Crystal & Functional & Nearest Nb neighbor distance in the transition-state geometry of the most favorable hop [angstrom] & Elevation above the unadsorbed surface's outermost atom at the activated state of the easiest hop [angstrom] & Bader charge at the transition state of the lowest-barrier hop [e] & Absolute value of the Hirshfeld-projected spin moment on the adatom, easiest-hop TS [μ_B] \\
\hline
single fluorine atom on the (110) face of niobium & r2SCAN+rVV10 & 2.12 & 1.52 & -0.78 & 0.00 \\